Crystal & Symmetry & Functional & Remark & Result \\
\hline
orthorhombic F10 Rb1 Sc3 & Pmma, #51 & r²SCAN & - & C11 123 GPa; C12 -4.9 GPa; C13 -21.3 GPa; C22 190 GPa; C23 47.9 GPa; C33 92.2 GPa \\
hexagonal N3 Y4 Zn1 & P6_3/mmc, #194 & r²SCAN & - & reflectivity (450 nm) 26 %; reflectivity (550 nm) 22 %; reflectivity (633 nm) 22 %; reflectivity (650 nm) 25 % \\
hexagonal Cr1 Ir6 V1 & P-6m2, #187 & r²SCAN & - & Weiss temperature θ_W 224 K \\
TaCr2Si6 & C222 & r²SCAN & metallic, and in good metals electrons carry most of the heat & B/G 1.20; longitudinal speed of sound 7.78 km s⁻¹; v_t 4.89 km s⁻¹; average speed of sound 5.39 km s⁻¹; Debye temperature (Θ_D) 687 K; minimum lattice thermal conductivity 1.8 W m⁻¹ K⁻¹ \\
CsKAuP & P21/m & HSE & - & calculated E_g^dir 1.36 eV; calculated band gap including spin-orbit coupling 1.29 eV; calculated minimum direct band gap with spin-orbit coupling 1.29 eV \\
monoclinic Ga3 I8 K1 & C2/m, #12 & r²SCAN+rVV10 & - & V_zz(K) -1.16 ×10²¹ V/m²; asymmetry parameter of the electric field gradient at K 0.86; magnitude of the K quadrupole coupling constant 1.70 MHz; highest-frequency K NQR line 0.948 MHz \\
orthorhombic Al1 Hg2 K1 S4 & I222, #23 & r²SCAN & - & r2SCAN band gap without spin-orbit coupling 1.82 eV \\
triclinic O6 Pu1 Se1 Tl1 & P1, #1 & r²SCAN & - & average volume per atom 18.6 Å3/atom \\